Q: What does PBEsol (partly with r²SCAN force constants) + T-matrix and Boltzmann transport give for interstitial Co in 4H-SiC (P63mc) (4H polytype, charge +1, 2 unpaired electrons, no free-carrier scattering, 1e20 defects/cm³) (remark: the same calculation in r2SCAN missed its lab check on dopants that give free carriers; the defect's scattering is probably a little low; leaves out scattering by the defect's spin or reorientation)?
A: The average inverse phonon lifetime due to defects at 2 THz is 0.51 ns⁻¹, the average inverse phonon lifetime due to defects at 3 THz is 4.3 ns⁻¹, the average inverse phonon lifetime due to defects at 4 THz is 100 ns⁻¹, the average inverse phonon lifetime due to defects at 6 THz is 200 ns⁻¹, the average inverse phonon lifetime due to defects at 8 THz is 86 ns⁻¹ and the average inverse phonon lifetime due to defects at 12 THz is 110 ns⁻¹.